{"formula": "Y2Re3Ir", "sg": "R-3m", "case": "(10-17) surface", "xc": "DFT (r2SCAN)", "workfunction [eV]": 3.5}
{"formula": "monoclinic Rh5Si4(100) surface", "sg": "#11", "xc": "DFT (r2SCAN)", "workfunction [eV]": 4.5}